Formula & Case & Theory & Remark & Result \\
\hline
amorphous InGaZnO$_{4}$ with an amorphous Al$_{2}$O$_{3}$ overlayer & Zn atom (bonded to 3 O at 1.89 to 2.07 Å and 1 F at 2.09 Å; bonded to the added F; 1.8 Å into the amorphous InGaZnO4 from the interface) at an O vacancy with added F (charge +1; 2.3 Å into the amorphous InGaZnO4 from the interface) in a stack & r²SCAN ΔSCF on HSE06 geometries & atoms' shifts narrowly missed their lab check; one small model of the interface & change in the same atom's Zn 2p binding energy on introducing the defect 0.62 eV \\
amorphous In-Ga-Zn oxide (In:Ga:Zn = 2:1:2) & Zn atom (with a share of the trapped electrons; neighbours O at 1.94, 1.98 and 2.21 Å; nearest metal In at 2.71 Å; 4.77 Å from the defect) at interstitial H (charge -1; as a hydroxyl; nearest metals In at 2.6 Å, Zn at 2.7 Å, In at 2.7 Å, In at 2.7 Å and In at 2.8 Å) & LAK ΔSCF on r²SCAN geometries & not checked against measurements; a learned potential made the glass; it may ionize in a larger cell; metals trap two of the electrons, and in HSE06 such forms are almost never as stable as charge +1; includes a lasting rearrangement of the glass; without the cell's charged background, about 0.2 eV higher per unit of positive charge & Zn 2p BE shift vs. mean Zn BE of the defect-free film -0.43 eV \\